DFT results

Q: What does r2SCAN+rVV10 give for the reaction O-SiH3* + glycol → O-SiH2(OCH2CH2OH)* + H2 (co-reactant's ligand exchange; following O-H* + SiH3(NiPr2) → O-SiH3* + HNiPr2; the grafted Si is bonded to one O of the surface) on α-cristobalite SiO2(101) with a single-silanol density of 4.9 nm⁻² (1.63 nm² cell)?
A: The Si-O distance at the transition state (a bond that the reaction forms) is 1.78 Å, the H-O distance at the transition state (a bond that the reaction forms) is 1.25 Å, the H-H distance at the transition state (a bond that the reaction forms) is 1.10 Å, the O-H distance at the transition state (a bond that the reaction breaks, shorter of two) is 1.14 Å, the O-H distance at the transition state (a bond that the reaction breaks, longer of two) is 1.15 Å and the Si-H distance at the transition state (a bond that the reaction breaks) is 1.77 Å.